Simulation summary

scalar-relativistic LDA run on Cl–Tl pair (neutral atoms, isolated), head-on impact, CM-frame energies, lowest electronic state obtained (remark: not checked against measurements; lacks spin-orbit coupling, which matters here) finished: minimum internuclear distance at a collision energy of 1 eV = 1.786 Å, minimum internuclear distance at a collision energy of 3 eV = 1.724 Å, minimum internuclear distance at a collision energy of 10 eV = 1.582 Å, minimum internuclear distance at a collision energy of 30 eV = 1.375 Å, minimum internuclear distance at a collision energy of 100 eV = 1.099 Å